Calculated properties

Crystal, Space group, System, Method, E_surf [J/m^2]
Th2Ge (1 0 1), "I4/mcm, tetragonal", Th termination above Ge, r²SCAN, 1.36
Cu3Sn (1 1 0), "Pm-3m, cubic", half a plane of CuSn termination above 2 Cu, r²SCAN, 1.01
RbVP2S7 (1 0 -1), "C2, monoclinic", "S termination above P, S, S and RbVS", r²SCAN+rVV10, 0.33
Y3Mg3PtZn2 (10-10), "P-62m, hexagonal", Y termination above Zn, r²SCAN, 1.21